cubic BAs (F-43m), Cd on B's site / DD-RSH-CAM (remark: not converged with the cell's size; this method missed its lab check on levels) / luminescence band width at 300 K for capture of an electron by the defect with charge 0 0.26 eV
W substituting for Si at the (114)[1-10] symmetric tilt grain boundary in C11b MoSi2, one solute atom per 0.81 nm² / RPBE (remark: not checked against measurements; the fracture surfaces are metastable) / Rice-Wang change in work of separation per solute atom, solute left in its as-cleaved position (negative if embrittling) 1.35 eV